r²SCAN run on Cr4Mn5Al (space group P4/mmm) finished: formation enthalpy = -0.04 eV per atom